crystal & space group & system & functional & result \\
\hline
Al$_2$HfSe$_5$ (aluminum hafnium selenide) & P2$_1$/m & - & r²SCAN+rVV10 & ρ$_{calc}$ 5.17 g/cm3; ΔE vs. competing phases 61 meV atom⁻¹; cohesive energy (E$_{coh}$) 4.60 eV per atom \\
tetranickel nitride & Pm-3m & - & DFT-PBEsol & ρ$_{calc}$ 8.34 g/cm3; density of states at the Fermi energy 1.51 per eV per atom \\
TlAgCd$_2$Te$_3$ (thallium silver cadmium telluride) & P6$_3$/mmc & - & r²SCAN+rVV10 & ρ$_{calc}$ 6.73 g/cm3; ΔE vs. competing phases 75 meV atom⁻¹; cohesive energy (E$_{coh}$) 2.57 eV per atom; density of states at the Fermi energy 0.02 per eV per atom \\
La$_2$In$_3$N$_5$ (lanthanum indium nitride) & Cmc2$_1$ & - & DFT-r2SCAN & ρ$_{calc}$ 6.77 g/cm3; ΔE vs. competing phases 19 meV atom⁻¹; cohesive energy (E$_{coh}$) 4.55 eV per atom \\
Cu$_2$Ga$_2$TaSe$_5$ (copper gallium tantalum selenide) & P-3m1 & - & r²SCAN+rVV10 & ρ$_{calc}$ 6.70 g/cm3; ΔE vs. competing phases 177 meV atom⁻¹; cohesive energy (E$_{coh}$) 4.08 eV per atom; density of states at the Fermi energy 0.14 per eV per atom \\
CuIn$_2$GaO$_5$ (copper indium gallium oxide) & C2/m & - & DFT-r2SCAN & ρ$_{calc}$ 6.30 g/cm3; cohesive energy (E$_{coh}$) 4.52 eV per atom \\
Mg2Cr2S5 & Pmm2 & - & r²SCAN+rVV10 & ρ$_{calc}$ 3.16 g/cm3; ΔE vs. competing phases 24 meV atom⁻¹; cohesive energy (E$_{coh}$) 4.27 eV per atom \\
CuP & Cmcm & no spin & r²SCAN+rVV10 & ρ$_{calc}$ 5.40 g/cm3; cohesive energy (E$_{coh}$) 3.87 eV per atom; density of states at the Fermi energy 0.288 per eV per atom \\
CsHgBi intermetallic & P2$_1$/m & - & DFT-r2SCAN & ρ$_{calc}$ 6.41 g/cm3; ΔE vs. competing phases 57 meV atom⁻¹; cohesive energy (E$_{coh}$) 1.50 eV per atom \\
Rb$_7$Si$_2$O$_7$(NO$_3$) & R3 & - & DFT-r2SCAN & ρ$_{calc}$ 3.24 g/cm3; ΔE vs. competing phases 91 meV atom⁻¹; cohesive energy (E$_{coh}$) 4.28 eV per atom \\
BiCoGaO$_6$ (bismuth cobalt gallium oxide) & P312 & - & r²SCAN+U+rVV10 & ρ$_{calc}$ 7.60 g/cm3; ΔE vs. competing phases 87 meV atom⁻¹ \\
PdIn$_2$SiSe$_6$ & P1 & - & r²SCAN+rVV10 & ρ$_{calc}$ 5.52 g/cm3; ΔE vs. competing phases 31 meV atom⁻¹; cohesive energy (E$_{coh}$) 3.61 eV per atom \\
Cs$_6$Te$_2$S & I4/mmm & - & r²SCAN+rVV10 & ρ$_{calc}$ 3.78 g/cm3; ΔE vs. competing phases 33 meV atom⁻¹; cohesive energy (E$_{coh}$) 2.65 eV per atom \\
MoGe$_4$P$_4$ & P-1 & - & r²SCAN+rVV10 & ρ$_{calc}$ 4.97 g/cm3; cohesive energy (E$_{coh}$) 4.16 eV per atom; density of states at the Fermi energy 0.073 per eV per atom \\
BaSrTiF$_6$ (barium strontium titanium fluoride) & Pc & - & r²SCAN+U & ρ$_{calc}$ 4.55 g/cm3; ΔE vs. competing phases 59 meV atom⁻¹ \\
YFe intermetallic & I4$_1$/amd & - & DFT-r2SCAN & ρ$_{calc}$ 5.43 g/cm3; ΔE vs. competing phases 131 meV atom⁻¹; cohesive energy (E$_{coh}$) 4.27 eV per atom; density of states at the Fermi energy 0.72 per eV per atom \\
(BF3)(PF3) & P21/c & - & r²SCAN+rVV10 & ρ$_{calc}$ 2.32 g/cm3; ΔE vs. competing phases 25 meV atom⁻¹; cohesive energy (E$_{coh}$) 4.65 eV per atom \\
V$_3$ZnN (vanadium zinc nitride) & R-3m & - & DFT-r2SCAN & ρ$_{calc}$ 6.26 g/cm3; ΔE vs. competing phases 114 meV atom⁻¹; cohesive energy (E$_{coh}$) 4.66 eV per atom; density of states at the Fermi energy 0.58 per eV per atom \\
Ti7B10C2 & P-6m2 & - & DFT-r2SCAN & ρ$_{calc}$ 4.60 g/cm3; ΔE vs. competing phases 7 meV atom⁻¹; cohesive energy (E$_{coh}$) 6.87 eV per atom; density of states at the Fermi energy 0.12 per eV per atom \\
GeSbAsSe$_5$ & P2$_1$ & - & r²SCAN+rVV10 & ρ$_{calc}$ 5.06 g/cm3; ΔE vs. competing phases 19 meV atom⁻¹; cohesive energy (E$_{coh}$) 3.16 eV per atom \\
V2ZnSi3 & P4/mmm & - & DFT-r2SCAN & ρ$_{calc}$ 5.39 g/cm3; ΔE vs. competing phases 102 meV atom⁻¹; cohesive energy (E$_{coh}$) 4.45 eV per atom; density of states at the Fermi energy 0.36 per eV per atom \\
MoReOs$_6$ intermetallic & P-6m2 & - & DFT-r2SCAN & ρ$_{calc}$ 20.73 g/cm3; ΔE vs. competing phases -3 meV atom⁻¹; cohesive energy (E$_{coh}$) 7.81 eV per atom; density of states at the Fermi energy 0.65 per eV per atom \\
CaScCCl & P6$_3$mc & - & DFT-r2SCAN & ρ$_{calc}$ 2.79 g/cm3; ΔE vs. competing phases 114 meV atom⁻¹; cohesive energy (E$_{coh}$) 4.99 eV per atom \\
BaB$_2$C$_2$ & I4/mcm & - & r²SCAN+rVV10 & ρ$_{calc}$ 4.61 g/cm3; cohesive energy (E$_{coh}$) 6.37 eV per atom \\
Y$_2$ZnGeO$_6$ & P-1 & - & DFT-r2SCAN & ρ$_{calc}$ 5.07 g/cm3; ΔE vs. competing phases 49 meV atom⁻¹; cohesive energy (E$_{coh}$) 5.88 eV per atom \\
Cu$_2$NbSbO$_6$ & C2/m & - & SCAN & ρ$_{calc}$ 5.34 g/cm3 \\
CuMg$_2$GaS$_4$ (copper magnesium gallium sulfide) & I-42m & - & DFT-r2SCAN & ρ$_{calc}$ 3.13 g/cm3; ΔE vs. competing phases 38 meV atom⁻¹; cohesive energy (E$_{coh}$) 3.90 eV per atom \\
CuZnGaS$_3$ (copper zinc gallium sulfide) & C222$_1$ & - & DFT-r2SCAN & ρ$_{calc}$ 4.32 g/cm3; ΔE vs. competing phases 3 meV atom⁻¹; cohesive energy (E$_{coh}$) 3.64 eV per atom \\
Ba$_3$Sn$_4$Ge$_2$ (barium tin germanide) & Pnma & - & DFT-r2SCAN & ρ$_{calc}$ 5.38 g/cm3; ΔE vs. competing phases 64 meV atom⁻¹; cohesive energy (E$_{coh}$) 3.60 eV per atom \\
Ag$_2$Ta$_2$Se$_5$ (silver tantalum selenide) & P-1 & - & r²SCAN+rVV10 & ρ$_{calc}$ 8.06 g/cm3; ΔE vs. competing phases 21 meV atom⁻¹; cohesive energy (E$_{coh}$) 4.70 eV per atom; density of states at the Fermi energy 0.21 per eV per atom \\
VAsO5 & P1 & - & DFT-r2SCAN & ρ$_{calc}$ 2.77 g/cm3; cohesive energy (E$_{coh}$) 4.68 eV per atom \\
FeAl$_2$ intermetallic & P4/mmm & - & DFT-r2SCAN & ρ$_{calc}$ 3.93 g/cm3; cohesive energy (E$_{coh}$) 4.17 eV per atom; density of states at the Fermi energy 0.042 per eV per atom \\